First-principles data

We ran DFT-r2SCAN on Ba₂Ni [P4₂/mnm] and found that its Ni NQCC (absolute value) is 4.16 MHz and its highest NQR transition frequency for Ni is 2.18 MHz.
When LaInGeSe₄ [P2₁] is calculated with r²SCAN+rVV10, the In NQCC (absolute value) is 76.0 MHz, the highest NQR transition frequency for In is 12.4 MHz, the germanium electric field gradient (Vzz) is -1.84 ×10²¹ V/m², the electric field gradient asymmetry η at the germanium nucleus is 0.75, the Ge NQCC (absolute value) is 8.74 MHz and the highest NQR transition frequency for Ge is 1.39 MHz.
When K₂MoCl₂F₄ [C2/m] is calculated with r²SCAN+U, the Mo NQCC (absolute value) is 3.70 MHz, the highest NQR transition frequency for Mo is 1.08 MHz, the chlorine electric field gradient (Vzz) is 11.8 ×10²¹ V/m², the electric field gradient asymmetry η at the chlorine nucleus is 0.11, the Cl NQCC (absolute value) is 23.3 MHz and the highest NQR transition frequency for Cl is 11.7 MHz.
We ran DFT-r2SCAN on LaNi₂P₂ [I4/mmm] and found that its Ni NQCC (absolute value) is 6.66 MHz, its highest NQR transition frequency for Ni is 3.33 MHz, its phosphorus electric field gradient (Vzz) is 3.55 ×10²¹ V/m² and its electric field gradient asymmetry η at the phosphorus nucleus is 0.00.